Task: estimate the PET-OMAD-S (machine-learned potential) result for Nb3Se [Pm-3n, no. 223].
Answer: Poisson's ratio (Voigt–Reuss–Hill average) 0.284, aggregate compressional wave velocity VP 5.473 km/s, shear sound speed (polycrystalline) 3.007 km/s and ΘD (elastic) 391.1 K

Task: estimate the HSE06 result for SrCu2In2 [I4/mmm, no. 139] (at the lattice parameters of SrIr2In2).
Answer: N(E) within ~0.2 eV of EF 0.405 states/eV per atom

Task: estimate the MS-PBEl result for BaCu2AlS4 [I-42m, no. 121] (remark: doubtful: it includes the strain energy of another functional's geometry).
Answer: E_form -0.92 eV per atom

Task: estimate the GW (G0W0@r2SCAN) result for Zn8SeTe7 [P3m1] (-2% biaxial strain in the (10-10) plane).
Answer: calculated smallest direct gap 1.807 eV

Q: What does PET-OMAD-S (machine-learned potential) give for ordered Ge0.5Sn0.5S0.75Se0.25 [R3m, no. 160]?
A: The stiffness matrix element C44 is 35.81 GPa, the Poisson's ratio (Voigt–Reuss–Hill average) is 0.284, the aggregate compressional wave velocity VP is 3.742 km/s, the shear sound speed (polycrystalline) is 2.054 km/s and the ΘD (elastic) is 242.9 K.

Task: estimate the PBEsol result for LiRuP2O6 [R3].
Answer: total magnetic moment per atom 0.10 μB per atom

Q: What does MACE-MPA-0 (machine-learned potential) give for Ir2CoNi [C2/m, no. 12] (-0.75% uniaxial strain parallel to [100])?
A: The strain energy per atom is 0.946 meV per atom and the axial stress under uniaxial loading (tensile positive) is -3.134 GPa.

Task: estimate the r2SCAN result for ordered Hf0.5Zr0.25Ti0.25O2 [Cmm2, no. 35] (under biaxial strain of -1.2% in the (001) plane).
Answer: wavenumber of the lowest-lying optical phonon at the Brillouin zone centre (negative if imaginary) 78.41 cm^-1, ε∞ (isotropic average) 5.044 and directionally averaged long-wavelength refractive index 2.246

Q: What does PBEsol give for CaBiAsO6 [P312, no. 149] (under biaxial strain of +1% in the (11-20) plane)?
A: The wavenumber of the lowest-lying optical phonon at the Brillouin zone centre (negative if imaginary) is 104.5 cm^-1, the ε∞ (isotropic average) is 4.368 and the directionally averaged long-wavelength refractive index is 2.090.

Task: estimate the r2SCAN result for CsLaMo2O8 [P-3m1, no. 164].
Answer: density 3.589 g cm⁻³, average nearest-neighbour interatomic distance 1.937 Å, unit-cell parameter a 6.150 Å, unit cell dimension c 8.358 Å and average distance from the Mo site to its 4 nearest neighbors 1.767 Å

Task: estimate the evGW0@PBEsol result for Li2TlAsI6 [R-3, no. 148].
Answer: calculated smallest direct gap 3.110 eV

Q: What does HSE06 give for AgTeF6 [Fm-3m] (+0.8% biaxial strain in the (111) plane)?
A: The calculated band-gap energy is 0.00 eV.